Computed values

Within r²SCAN+rVV10, the reaction Si-O + H2O → Si-OH + H-O of one molecule with one Si-O bond in normal-density amorphous SiO2 generated by bond switching (at one 1.64 Å bond picked for a low product, with the attacked Si bonded to 4 O, and the leaving O to 2 Si at an angle of 143° to the bond, at the transition state) (remark: the glass is a bond-switching model) is found to have an imaginary frequency (rest of the glass fixed) of 708 1/cm, a r(Si_attacked–O_leaving) of 2.09 Å, an interatomic distance from the attacked Si center to the O of the reacting molecule of 1.81 Å, an internuclear distance r from the transferred H to the O of the attacking molecule of 1.20 Å and a distance between the leaving-group oxygen and the transferring hydrogen of 1.21 Å.
Within r²SCAN+rVV10, the reaction Si-C + H2O → Si-OH + H-C of one molecule with one Si-C bond in a-SiCN:H with 39 at.% H (modeled as Si36N22C28H54) (at one 1.85 Å bond picked as typical, with the attacked Si bonded to 1 H, 1 N and 2 C, and the leaving C to 1 H and 3 Si at angles of 106°, 110° and 116° to the bond, at the transition state) (remark: the glass is a bond-switching model) is found to have an imaginary frequency (rest of the glass fixed) of 677 1/cm, a r(Si_attacked–C_leaving) of 2.06 Å, an interatomic distance from the attacked Si center to the O of the reacting molecule of 1.86 Å, an internuclear distance r from the transferred H to the O of the attacking molecule of 1.45 Å and a distance between the leaving-group carbon and the transferring hydrogen of 1.28 Å.
The reaction Si-CH3 + CH3OH → Si-OCH3 + CH4 of one molecule with one Si-CH3 bond in OSG network (SiCOH) of composition Si27C18O45H54 with 1.5 silicon atoms per CH3 group (transition structure for one typical scissile bond (originally 1.85 Å), attack at Si bearing 3 O and 1 C, leaving-group C attached to 3 H and 1 Si at 111°, 111° and 111° to the intact bond) was studied in r²SCAN+rVV10 (remark: the glass is a bond-switching model), where its imaginary frequency (rest of the glass fixed) equals 938 1/cm, its r(Si_attacked–C_leaving) equals 2.23 Å, its interatomic distance from the attacked Si center to the O of the reacting molecule equals 1.82 Å, its internuclear distance r from the transferred H to the O of the attacking molecule equals 1.09 Å and its distance between the leaving-group carbon and the transferring hydrogen equals 1.49 Å.
Within r²SCAN+rVV10, the reaction Si-O + H2O → Si-OH + H-O of one molecule with one Si-O bond in a-SiO_x with x = 1.5 (simulation cell: Si44O66) (transition state for attack on a representative 1.63 Å Si–O bond, attacked Si coordinated by 4 O, leaving O by 2 Si at 156° to that bond) (remark: the glass is a bond-switching model) is found to have an imaginary frequency (rest of the glass fixed) of 424 1/cm, a r(Si_attacked–O_leaving) of 1.97 Å, an interatomic distance from the attacked Si center to the O of the reacting molecule of 1.80 Å, an internuclear distance r from the transferred H to the O of the attacking molecule of 1.28 Å and a distance between the leaving-group oxygen and the transferring hydrogen of 1.12 Å.
The reaction Si-Si + NH3 → Si-NH2 + H-Si of one molecule with one Si-Si bond in non-crystalline SiC hydrogenated to 42 at.% H (cell formula Si40C44H60) (at one 2.31 Å bond picked as typical, with the attacked Si bonded to 1 H, 2 C and 1 Si, and the leaving Si to 2 C and 2 Si at angles of 103°, 113° and 114° to the bond, at the transition state) was studied in r²SCAN+rVV10 (remark: the glass is a bond-switching model; other bonds change too), where its imaginary frequency (rest of the glass fixed) equals 1163 1/cm, its interatomic distance between the attacked and leaving silicon atoms equals 2.62 Å, its interatomic distance from the attacked Si center to the N of the reacting molecule equals 1.91 Å, its internuclear distance r from the transferred H to the N of the attacking molecule equals 1.52 Å and its distance between the leaving-group silicon and the transferring hydrogen equals 1.80 Å.
The reaction As-As + H2O → As-OH + H-As of one molecule with one As-As bond in amorphous As2Se3 network (at one 2.55 Å bond picked as typical, with the attacked As bonded to 2 Se and 1 As, and the leaving As to 2 Se and 1 As at angles of 101° and 103° to the bond, at the transition state) was studied in r²SCAN+rVV10 (remark: a learned potential made the glass; the attacked bond doesn't fully break), where its imaginary frequency (rest of the glass fixed) equals 1029 1/cm, its interatomic distance between the attacked and leaving arsenic atoms equals 2.51 Å, its interatomic distance from the attacked As center to the O of the reacting molecule equals 2.07 Å, its internuclear distance r from the transferred H to the O of the attacking molecule equals 1.60 Å and its distance between the leaving-group arsenic and the transferring hydrogen equals 1.60 Å.
The reaction Si-O + HF → Si-F + H-O of one molecule with one Si-O bond in amorphous SiOCN with 11 at.% H (Si40O40N18C10H14 model) (transition state of the reaction at one 1.63 Å bond chosen for a low-energy saddle point, where the Si under attack has 4 O neighbours and the leaving O has 2 Si, its other bond lying at 144° to this one) was studied in r²SCAN+rVV10 (remark: the glass is a bond-switching model), where its imaginary frequency (rest of the glass fixed) equals 434 1/cm, its r(Si_attacked–O_leaving) equals 1.79 Å, its interatomic distance from the attacked Si center to the F of the reacting molecule equals 2.01 Å, its internuclear distance r from the transferred H to the F of the attacking molecule equals 1.15 Å and its distance between the leaving-group oxygen and the transferring hydrogen equals 1.22 Å.
The reaction Si-N + H2O → Si-OH + H-N of one molecule with one Si-N bond in hydrogenated amorphous silicon carbonitride (SiCN:H) with 21% H (modelled as Si46N32C26H28) (at one 1.79 Å bond picked for a low transition state and for a low product, with the attacked Si bonded to 1 H and 3 N, and the leaving N to 3 Si at angles of 89° and 120° to the bond, at the transition state) was studied in r²SCAN+rVV10 (remark: the glass is a bond-switching model; the highest of 2 saddles), where its imaginary frequency (rest of the glass fixed) equals 56 1/cm, its r(Si_attacked–N_leaving) equals 1.84 Å, its interatomic distance from the attacked Si center to the O of the reacting molecule equals 2.80 Å, its internuclear distance r from the transferred H to the O of the attacking molecule equals 0.98 Å and its distance between the leaving-group nitrogen and the transferring hydrogen equals 1.98 Å.
The reaction S-S + HF → S-F + H-S of one molecule with one S-S bond in amorphous GeS2 network (at one 2.06 Å bond picked for a low transition state, with the attacked S bonded to 2 S, and the leaving S to 1 S and 1 Ge at an angle of 96° to the bond, at the transition state) was studied in r²SCAN+rVV10 (remark: a learned potential made the glass; other bonds change too), where its imaginary frequency (rest of the glass fixed) equals 65 1/cm, its interatomic distance between the attacked and leaving sulfur atoms equals 2.31 Å, its interatomic distance from the attacked S center to the F of the reacting molecule equals 1.98 Å, its internuclear distance r from the transferred H to the F of the attacking molecule equals 4.31 Å and its distance between the leaving-group sulfur and the transferring hydrogen equals 1.35 Å.
Within r²SCAN+rVV10, the reaction Si-H + HBr → Si-Br + H2 of one molecule with one Si-H bond in Si44N62H26 model of a-SiN:H with 20% hydrogen content (at one 1.48 Å bond picked for a low transition state, with the attacked Si bonded to H at 1.48, N at 1.74, N at 1.75 and N at 1.78 Å, and the leaving H to 1 Si, at the transition state) (remark: the glass is a bond-switching model) is found to have an imaginary frequency (rest of the glass fixed) of 104 1/cm, a r(Si_attacked–H_leaving) of 1.95 Å, an interatomic distance from the attacked Si center to the Br of the reacting molecule of 2.86 Å, an internuclear distance r from the transferred H to the Br of the attacking molecule of 2.23 Å and a distance of the transferred hydrogen atom from the leaving hydrogen atom of 0.81 Å.
The reaction Si-CH3 + H2O → Si-OH + CH4 of one molecule with one Si-CH3 bond in organosilicate glass (SiCOH) with one methyl group to each Si (modelled as Si22C22O33H66) (at one 1.84 Å bond picked as typical, with the attacked Si bonded to 3 O and 1 C, and the leaving C to 3 H and 1 Si at angles of 109°, 112° and 112° to the bond, at the transition state) was studied in r²SCAN+rVV10 (remark: the glass is a bond-switching model), where its imaginary frequency (rest of the glass fixed) equals 1109 1/cm, its r(Si_attacked–C_leaving) equals 2.19 Å, its interatomic distance from the attacked Si center to the O of the reacting molecule equals 1.83 Å, its internuclear distance r from the transferred H to the O of the attacking molecule equals 1.25 Å and its distance between the leaving-group carbon and the transferring hydrogen equals 1.33 Å.
Within r²SCAN+rVV10, the reaction Mg-O + H2O → Mg-OH + H-O of one molecule with one Mg-O bond in amorphous CaMgSi2O6 network (at one 1.97 Å bond picked as typical, with the attacked Mg bonded to 6 O, and the leaving O to 1 Si, 1 Mg and 1 Ca at angles of 101° and 129° to the bond, at the transition state) (remark: a learned potential made the glass; other bonds change too; the attacked bond doesn't fully break) is found to have an imaginary frequency (rest of the glass fixed) of 309 1/cm, a r(Mg_attacked–O_leaving) of 2.19 Å, an interatomic distance from the attacked Mg center to the O of the reacting molecule of 1.97 Å, an internuclear distance r from the transferred H to the O of the attacking molecule of 1.90 Å and a distance between the leaving-group oxygen and the transferring hydrogen of 0.98 Å.
The reaction Si-F + NH3 → Si-NH2 + HF of one molecule with one Si-F bond in amorphous fluorinated silicon oxide (SiOF) with 7 at.% fluorine (simulation cell Si36F8O68) (at one 1.58 Å bond picked as typical, with the attacked Si bonded to F at 1.58, O at 1.61, O at 1.61 and O at 1.61 Å, and the leaving F to 1 Si, at the transition state) was studied in r²SCAN+rVV10 (remark: the glass is a bond-switching model), where its imaginary frequency (rest of the glass fixed) equals 351 1/cm, its r(Si_attacked–F_leaving) equals 2.25 Å, its interatomic distance from the attacked Si center to the N of the reacting molecule equals 1.82 Å, its internuclear distance r from the transferred H to the N of the attacking molecule equals 1.14 Å and its distance between the leaving-group fluorine and the transferring hydrogen equals 1.34 Å.
The reaction Ta-O + HF → Ta-F + H-O of one molecule with one Ta-O bond in amorphous Ta2O5 network (at the barrier top, for one 2.01 Å bond chosen for a low TS, joining the attacked Ta (5 O neighbours) and the leaving O (3 Ta neighbours, at 100° and 141° to the bond)) was studied in r²SCAN+rVV10 (remark: a learned potential made the glass; the attacked bond doesn't fully break), where its imaginary frequency (rest of the glass fixed) equals 332 1/cm, its r(Ta_attacked–O_leaving) equals 2.16 Å, its interatomic distance from the attacked Ta center to the F of the reacting molecule equals 2.22 Å, its internuclear distance r from the transferred H to the F of the attacking molecule equals 1.12 Å and its distance between the leaving-group oxygen and the transferring hydrogen equals 1.26 Å.
Within r²SCAN+rVV10, the reaction Sr-O + H2O → Sr-OH + H-O of one molecule with one Sr-O bond in amorphous SrTiO3 network (at one 2.59 Å bond picked as typical, with the attacked Sr bonded to 7 O, and the leaving O to 1 Ti and 3 Sr at angles of 89°, 97° and 110° to the bond, at the transition state) (remark: a learned potential made the glass; other bonds change too; the attacked bond doesn't fully break) is found to have an imaginary frequency (rest of the glass fixed) of 416 1/cm, a r(Sr_attacked–O_leaving) of 2.89 Å, an interatomic distance from the attacked Sr center to the O of the reacting molecule of 2.89 Å, an internuclear distance r from the transferred H to the O of the attacking molecule of 1.23 Å and a distance between the leaving-group oxygen and the transferring hydrogen of 1.21 Å.
The reaction Si-N + NH3 → Si-NH2 + H-N of one molecule with one Si-N bond in amorphous Hf2Si2O5N2 network (at one 1.72 Å bond picked as typical, with the attacked Si bonded to 2 O and 2 N, and the leaving N to 3 Si at angles of 109° and 128° to the bond, at the transition state) was studied in r²SCAN+rVV10 (remark: a learned potential made the glass; other bonds change too; the attacked bond doesn't fully break), where its imaginary frequency (rest of the glass fixed) equals 1242 1/cm, its r(Si_attacked–N_leaving) equals 1.85 Å, its interatomic distance from the attacked Si center to the N of the reacting molecule equals 1.91 Å, its internuclear distance r from the transferred H to the N of the attacking molecule equals 1.43 Å and its distance between the leaving-group nitrogen and the transferring hydrogen equals 1.25 Å.